Calculated properties

Al5As2PSe3 (Pmm2) by r2SCAN meta-GGA -> net magnetic moment 0.00 μB/atom